Simulation summary

a mean-field microkinetic model on RPBE//rev-vdW-DF2 (worse than guessing on published processes) run on thermal-mode ALD Rh on Rh(111) (precursor: Rh(CH2CHCH2)(CO)2, co-reactant: N2O), doses: 10 Pa for 2 s then 100 Pa for 10 s, with 5 s purges (remark: this model missed its lab check; the model has no sink for the precursor's carbon, so any that stays limits growth; no growth of Rh, with solid C favoured; that may be false, as this functional puts deposition too far uphill) finished: net growth per cycle (GPC) of Rh at 100 °C = 0.00 atoms/nm²